We ran rev-vdW-DF2 on SiClCH3(ads) → SiCH3(ads) + Cl(ads) on tetragonal MoSi2(110) (Mo/Si termination) (remark: not checked against measurements) and found that its Δ_rE for separately adsorbed species is -0.30 eV. When cyclo[C(CH2O)CHCHCHCH](ads) + O(ads) → cyclo[C(CHO)CHCHCHCH](ads) + OH(ads) on Rh(100) is calculated with r²SCAN+rVV10//rev-vdW-DF2 (remark: not checked against measurements), the Δ_rE for separately adsorbed species is -0.24 eV. We ran r²SCAN+rVV10//rev-vdW-DF2 on the reaction Al(CH3)3* → Al(CH3)2* + CH3* on Al-terminated Al3Ti(110) precovered with 3.6 N(CH3)2 per nm² (1.4 nm² cell) (remark: this method puts whole depositions too far uphill; an adsorbed state may be short-lived; it may split as it lands; the layer rearranges into a higher form than its reference, and a lower one may exist) and found that its Δ_rE for separately adsorbed species is -0.26 eV. When ring ligand detachment from adsorbed Ru(cyclo[CH2CHCHCHCHCH]) to form Ru* and cyclo[CH2CHCHCHCHCH]* on the mixed Al–Ru termination of RuAl(110) is calculated with optB88-vdW//rev-vdW-DF2 (remark: this method puts whole depositions too far uphill; an adsorbate's ring lies on the surface, and has nearly left its metal), the Δ_rE for separately adsorbed species is 0.38 eV.